DFT results

* monoclinic TaNO [No. 12]: RPBE (remark: doubtful) CBM effective mass 1.15 m₀
* Ba2LaTaO6 [Fm-3m]: DFT-PBEsol ρ_calc 7.095 g/cm^3, mean distance to the closest neighbouring atom 2.238 angstrom, a 8.647 angstrom, average distance from the La site to its 6 nearest neighbors 2.334 angstrom